| compound | space group | theory | average volume per atom [Å3/atom] |
|---|---|---|---|
| PdCd₇Hg₈O₁₆ | No. 14 | HSEsol | 15.5 |